Simulation summary

Crystal; Space group; Case; Theory; Remark; Result; experiment
Y6AsBi3Sb2; C2; -; DFT (r2SCAN); -; average DOS within approximately ±0.4 eV of the Fermi level 0.127 states/eV per atom; -
ZnPb₃STe₃; R3m, no. 160; lattice parameters set to Cd₃ZnSTe₃ values; DFT (r2SCAN); doubtful: a control may not isolate what it is meant to, or may not be quite as described; CBM effective mass 0.38 m₀; -
Pd₉Mn₂Zr; P4/mmm, no. 123; -; DFT-PBEsol; -; magnetization M 0.71 μB/atom; -
tetragonal magnesium fluoride; -; (110) in-plane biaxial strain of +3%, no out-of-plane cell relaxation; DFT (r2SCAN); -; calculated E_gap 7.64 eV; unstrained MgF2 (P42/mnm): band gap = 12.2 eV
Ru₄VSc₃; R-3m, no. 166; -; TM; -; average DOS within approximately ±0.2 eV of the Fermi level 0.576 states/eV per atom; -
SnBa₂I₆; R-3m, no. 166; lattice parameters set to Sr₂SnI₆ values; hybrid DFT (HSE06); -; calculated E_gap 2.37 eV; -
Y3Hg4Al2; C2/m; -; r2SCAN+SOC; -; average DOS within approximately ±0.2 eV of the Fermi level 0.486 states/eV per atom; -
Ba2UAg2S5; C2/m; -; DFT (r2SCAN); -; ΔHf -1.66 eV/atom; -